Calculated properties

| crystal | symmetry | system | method | remark | result |
|---|---|---|---|---|---|
| copper | Fm-3m | Cd substitutional (Cd_{Cu}) | RPBE on r2SCAN geometries | not checked against measurements | solution energy of Cd relative to bulk Cd 0.54 eV |
| interstitial Mg in amorphous Cu50Zr50 | - | inserted into the largest voids, then relaxed, average over sites | PBEsol on r2SCAN geometries | not checked against measurements; a learned potential made the glass | solution energy relative to bulk Mg 0.86 eV; solution energy at the transition state of the lowest-barrier hop (bulk Mg reference) 1.53 eV |